MnGaAl2 [I4/mmm, No. 139] was studied in PBEsol+SOC, where its net moment equals 0.48 μB/atom. Mn3P [Cmcm, No. 63] was studied in r2SCAN+rVV10 (remark: not the ground state), where its net moment equals 2.17 μB/atom. Y6MnSn2 [P-62m, No. 189] was studied in DFT-HSE06, where its net moment equals 0.02 μB/atom. a (010)-oriented CoNi2 surface [C2/c, No. 15] (11.0 Å thick) was studied in DFT-PBEsol, where its net moment equals 1.04 μB/atom. Within DFT-HSE06, a (001)-cut slab of Ni8Ga2Sb (thickness ≈ 11 Å, indices referred to the ordered cell, Ru substituted for the outermost Ni) is found to have a net moment of 0.43 μB/atom. TiTaO4 [P21/c, No. 14] was studied in r2SCAN+rVV10, where its net moment equals 0.17 μB/atom. Within rVV10, a (001)-oriented Np2Se5 surface [P42/nmc, No. 137] (15.5 Å thick) (remark: doubtful: the k-mesh, or the interpolation on it, may be too coarse) is found to have a net moment of 0.94 μB/atom. Within DFT-PBEsol, a (11-20)-oriented PbMn2O6 surface [P-31m, No. 162] (4.9 Å thick) (remark: not the ground state) is found to have a net moment of 0.44 μB/atom. a (11-20)-oriented AlB2-type GdB2 surface (4.9 Å thick) was studied in DFT-PBEsol, where its net moment equals 2.34 μB/atom. KErTe2 [R-3m, No. 166] was studied in BEEF-vdW, where its net moment equals 0.71 μB/atom. Within r2SCAN+D3(BJ)-ATM, VAlO3 [P21/m, No. 11] (remark: not the ground state) is found to have a net moment of 0.40 μB/atom. Within DFT-PBEsol, a (0001)-oriented hexagonal Ho2O3 surface (11.5 Å thick) (remark: not the ground state) is found to have a net moment of 1.60 μB/atom. Within mBEEF, the (010) surface of WCoPt [Imm2] (9.2 Å film) is found to have a net moment of 0.40 μB/atom. MnAlSi [P4/nmm, No. 129] was studied in optB86b-vdW, where its net moment equals 0.53 μB/atom. Within DFT-PBEsol, the (110) surface of Y2CoAl [P4/mmm] (4.8 Å film) is found to have a net moment of 0.10 μB/atom. Within vdW-DF2, RuNi5Cu2 [Immm, No. 71] is found to have a net moment of 0.22 μB/atom. a (100)-oriented ErPdAsP surface [P4/nmm, No. 129] (3.9 Å thick) was studied in DFT-PBEsol, where its net moment equals 0.63 μB/atom. An isolated sheet of OsO2Cl2 [I4/mmm, No. 139] (3L) was studied in DFT (LDA) (remark: doubtful), where its net moment equals 0.00 μB/atom. Mg2Sc3Ni2 [Cmmm, No. 65] was studied in vdW-DF-cx, where its net moment equals 0.00 μB/atom. A (110) film of HfTiMnRh (about 9 Å thick) was studied in DFT-PBEsol, where its net moment equals 0.22 μB/atom. a (11-20)-oriented hexagonal Gd2O2S surface (5.7 Å thick) was studied in DFT-HSE06, where its net moment equals 2.80 μB/atom. Within DFT-HSE06, CoCu3Al5 [I-4m2, No. 119] is found to have a net moment of 0.19 μB/atom. Within TASK, Cs4RhO4 [C2/m, No. 12] is found to have a net moment of 0.33 μB/atom. FeNi6Ga [P4/mmm] was studied in DFT-PBEsol, where its net moment equals 0.66 μB/atom. Within DFT-HSE06, a (001) film of MnSi2 (about 15 Å thick) is found to have a net moment of 0.58 μB/atom. MoFe4 [P-1] was studied in r2SCAN+rVV10 (remark: doubtful), where its net moment equals 1.79 μB/atom. a (100)-oriented YFe2BSi surface [I4mm, No. 107] (3.7 Å thick) was studied in HISS, where its net moment equals 1.18 μB/atom. Within DFT-PBEsol, a (110)-oriented Ru4FeGa5 surface [P4/mmm, No. 123] (6.3 Å thick) is found to have a net moment of 0.18 μB/atom. Within DFT-PBEsol, a (110)-oriented In2V2O7 surface [C2/m, No. 12] (10.3 Å thick) is found to have a net moment of 0.00 μB/atom. Fe4Pd4Ni [I4/mmm, No. 139] was studied in HISS, where its net moment equals 1.68 μB/atom. A (100) film of Ti2C (about 10 Å thick, with Zr for the outermost Ti) was studied in DFT-HSE06, where its net moment equals 0.13 μB/atom. Within r2SCAN0, MnSn4Te5 [I4, No. 79] is found to have a net moment of 0.50 μB/atom.